Simulation summary

* amorphous Al2O3 with 7.2 OH per nm², methanethiol adsorbed, 1.11 nm² cell: transition-state theory on ωB97M-V//r2SCAN+rVV10 (remark: not checked against measurements; one patch of a glass that a learned potential made; the slab has a lower form) Arrhenius activation energy for molecular desorption (250 °C) 0.67 eV, decadic logarithm of the molecular desorption rate constant in s⁻¹ at 150 °C 8.6, decadic logarithm of the molecular desorption rate constant in s⁻¹ at 250 °C 10.2, decadic logarithm of the molecular desorption rate constant in s⁻¹ at 350 °C 11.2, decadic logarithm of the molecular desorption rate constant in s⁻¹ at 450 °C 11.9
* a-SiO<sub>2</sub> with a surface OH coverage of 4.1 per nm², MoCl5 adsorbed on a full inhibitor layer of CF3COOH (bound by CF3COOH + OH* → C2O2F3* + H2O; 3.4 per nm²), less one molecule per cell,, supercell area of 1.45 nm²: transition-state theory on HSE06-D3(BJ)//r2SCAN+rVV10 (remark: not checked against measurements; one patch of a glass that a learned potential made; the slab has a lower form; with estimated vibrations) Arrhenius activation energy for molecular desorption (400 °C) 0.63 eV, decadic logarithm of the molecular desorption rate constant in s⁻¹ at 250 °C 10.4, decadic logarithm of the molecular desorption rate constant in s⁻¹ at 400 °C 11.8, decadic logarithm of the molecular desorption rate constant in s⁻¹ at 550 °C 12.7
* bare Ru(0001), HfCl4 adsorbed on a full inhibitor layer of 3-hexyne (bound by hexyne → C6H9* + ½ H2; 3.2 per nm²), 1.57 nm² cell: transition-state theory on r2SCAN+rVV10 (remark: not checked against measurements; with estimated vibrations) Arrhenius activation energy for molecular desorption (250 °C) 0.37 eV, log10(ν<sub>des</sub> / s⁻¹) for desorption of the intact molecule at 250 °C 16.5, decadic logarithm of the molecular desorption rate constant in s⁻¹ at 150 °C 12.0, decadic logarithm of the molecular desorption rate constant in s⁻¹ at 250 °C 12.9
* a-TiO<sub>2</sub> with a surface OH coverage of 4.1 per nm², H2O adsorbed on a full inhibitor layer of aniline (bound by aniline + OH* → C6H6N* + H2O; 2.7 per nm²), supercell area of 1.46 nm²: transition-state theory on optB88-vdW//r2SCAN+rVV10 (remark: r2SCAN+rVV10 missed its lab check on layers' densities and losses; one patch of a glass that a learned potential made) Arrhenius activation energy for molecular desorption (250 °C) 0.58 eV, decadic logarithm of the molecular desorption rate constant in s⁻¹ at 150 °C 9.2, decadic logarithm of the molecular desorption rate constant in s⁻¹ at 250 °C 10.6, decadic logarithm of the molecular desorption rate constant in s⁻¹ at 350 °C 11.5, decadic logarithm of the molecular desorption rate constant in s⁻¹ at 450 °C 12.1
* Mo(110) (clean surface), bis(ethylcyclopentadienyl)ruthenium adsorbed on a full inhibitor layer of bis(dimethylamino)dimethylsilane (bound by SiMe2(NMe2)2 → SiC6H17N2* + ½ H2; 2.0 per nm²), supercell area of 1.54 nm²: transition-state theory on optB88-vdW//r2SCAN+rVV10 (remark: not checked against measurements; with estimated vibrations) Arrhenius activation energy for molecular desorption (250 °C) 0.89 eV, decadic logarithm of the molecular desorption rate constant in s⁻¹ at 150 °C 7.6, decadic logarithm of the molecular desorption rate constant in s⁻¹ at 250 °C 9.7, decadic logarithm of the molecular desorption rate constant in s⁻¹ at 350 °C 11.0
* β-Si<sub>3</sub>N<sub>4</sub>(0001) surface with OH and NH densities of 6.0 and 6.0 nm⁻², respectively, tricarbonyl(trimethylenemethane)ruthenium adsorbed on a full inhibitor layer of bis(dimethylamino)dimethylsilane (bound by SiMe2(NMe2)2 + H* → SiC4H12N* + C2H7N; 2.0 per nm²), less one molecule per cell,, supercell area of 1.50 nm²: transition-state theory on r2SCAN+rVV10 (remark: not checked against measurements; the slab has a lower form; with estimated vibrations) Arrhenius activation energy for molecular desorption (250 °C) 0.58 eV, log10(ν<sub>des</sub> / s⁻¹) for desorption of the intact molecule at 250 °C 17.6, decadic logarithm of the molecular desorption rate constant in s⁻¹ at 150 °C 10.6, decadic logarithm of the molecular desorption rate constant in s⁻¹ at 250 °C 11.9, decadic logarithm of the molecular desorption rate constant in s⁻¹ at 350 °C 12.8
* a-HfO<sub>2</sub> with a surface OH coverage of 6.7 per nm², butyltrihydroxysilane adsorbed, supercell area of 1.19 nm²: transition-state theory on rev-vdW-DF2//r2SCAN+rVV10 (remark: not checked against measurements; one patch of a glass that a learned potential made) Arrhenius activation energy for molecular desorption (250 °C) 1.56 eV, decadic logarithm of the molecular desorption rate constant in s⁻¹ at 150 °C 1.9, decadic logarithm of the molecular desorption rate constant in s⁻¹ at 250 °C 5.5, decadic logarithm of the molecular desorption rate constant in s⁻¹ at 350 °C 7.9, decadic logarithm of the molecular desorption rate constant in s⁻¹ at 450 °C 9.6
* bare W(110), Mo(C6H6)2 adsorbed on a full inhibitor layer of butanethiol (bound by BuSH → C4H9* + S* + ½ H2; 2.7 per nm²), 1.48 nm² cell: transition-state theory on r2SCAN+rVV10 (remark: not checked against measurements; a structure isn't fully relaxed; with estimated vibrations) Arrhenius activation energy for molecular desorption (250 °C) 0.68 eV, log10(ν<sub>des</sub> / s⁻¹) for desorption of the intact molecule at 250 °C 16.4, decadic logarithm of the molecular desorption rate constant in s⁻¹ at 150 °C 8.3, decadic logarithm of the molecular desorption rate constant in s⁻¹ at 250 °C 9.9, decadic logarithm of the molecular desorption rate constant in s⁻¹ at 350 °C 10.9